Simulation summary

| crystal | symmetry | system | method | remark | result |
|---|---|---|---|---|---|
| orthorhombic YF3 | Pnma | neutral F vacancy, site 8d at 0.17 0.56 0.88, F-rich | DFT-r2SCAN | - | formation enthalpy 6.82 eV |
| SrCuSb | P6_3/mmc, #194 | antimony self-interstitial | DFT-HSE06 | further charges may be stable | charge-state transition level (0/-) referenced to the VBM 0.00 eV; charge-state transition level (0/-) under the CBM 0.40 eV |
| BaSb2Se4 | P2_1/c, #14 | antimony antisite on the barium site, Wyckoff position 4e at (0.34, 0.7, 0.9) | DFT-HSE06 | further charges may be stable | charge-state transition level (+/0) referenced to the VBM 1.42 eV; charge-state transition level (+/0) under the CBM 0.22 eV |
| Mn(OH)Cl | Pnma, #62 | (001) face, terminated by H over Cl, from the bulk band edges | DFT-HSE06 | - | ionization energy 6.23 eV |
| YIn4Cl7 | C2/m, #12 | - | r²SCAN+rVV10 | - | energy above the convex hull 50 meV atom⁻¹; cohesive energy (E_coh) 3.55 eV/atom; density ρ 3.74 g/cm^3 |
| Ba3SrZn2W2O12 | R3m, #160 | lithium dopant on a strontium site, at the chemical potential limit most favorable to the defect | r²SCAN with HSE06 band edges | further charges may be stable | formation energy in the +1 charge state with the Fermi level at the valence band maximum 2.01 eV; formation energy in the -1 charge state with the Fermi level at the valence band maximum 3.59 eV |
| SrIn2Se4 | Fddd, #70 | lithium dopant on a strontium site, site (0.12, 0.37, 0.12), multiplicity 16, Wyckoff letter f | DD-RSH-CAM | further charges may be stable | charge-state transition level (0/-) referenced to the VBM 0.55 eV; charge-state transition level (0/-) under the CBM 2.47 eV |
| CuPt-ordered In0.5Ga0.5P | R3m, #160 | oxygen dopant on a phosphorus site, 3a site at (0, 0, 0.62) | r²SCAN with HSE06 band edges | - | number of unpaired spins in charge state +1 0.00; number of unpaired spins in charge state 0 1; number of unpaired spins in charge state -1 0.00 |
| Ca5Al2P6 | Pbam, #55 | silicon dopant on a phosphorus site, 4h site at (0.01, 0.41, 0.5) | DFT-HSE06 | - | charge-state transition level (+/0) referenced to the VBM 0.15 eV; charge-state transition level (+/0) under the CBM 1.04 eV; charge-state transition level (0/-) referenced to the VBM 0.67 eV; charge-state transition level (0/-) under the CBM 0.52 eV |
| AgMgAlF6 | P-31c, #163 | (10-10) face, terminated by Mg (out of MgAl) over 2 F, 2 F, Al (out of MgAl) and 2 F, from the bulk band edges | DFT-r2SCAN | - | ionization energy 5.06 eV |
| CoGe | Pnma, #62 | (011) face, terminated by Ge over Co | DFT-r2SCAN | - | directionally averaged tensile surface stress -0.1 N/m |
| Dy2O3 | Ia-3 | B on O's site | DD-RSH-CAM | further charges may be stable | FWHM at 300 K of the luminescence from hole capture by a centre of charge +2 0.61 eV |
| Ca2ZrTiN4 | P2/m, #10 | (10-1) face, terminated by N over CaTi, from the bulk band edges | DFT-r2SCAN | - | conduction band minimum below the vacuum level 3.09 eV |
| polar orthorhombic ZrO2 | - | nickel dopant on a zirconium site | r²SCAN with HSE06 band edges | further charges may be stable | charge-state transition level (2+/+) referenced to the VBM 1.07 eV; charge-state transition level (2+/+) under the CBM 4.43 eV; charge-state transition level (+/0) referenced to the VBM 1.07 eV; charge-state transition level (+/0) under the CBM 4.43 eV; charge-state transition level (0/-) referenced to the VBM 1.44 eV; charge-state transition level (0/-) under the CBM 4.05 eV |
| Cs2NaErCl6 | Fm-3m | Cl vacancy | DD-RSH-CAM | 4f levels left out | charge-state transition level (+/0) referenced to the VBM 6.46 eV; charge-state transition level (+/0) under the CBM 2.42 eV; charge-state transition level (0/-) referenced to the VBM 7.43 eV; charge-state transition level (0/-) under the CBM 1.44 eV |
| Fe7Co | P4/mmm, #123 | (101) face, terminated by 2 Fe over 2 Fe and FeCo and, on the other side, terminated by 2 Fe over FeCo | DFT-r2SCAN | - | average surface energy 2.81 J m⁻²; average isotropic surface stress (positive = tensile) 1.1 N/m |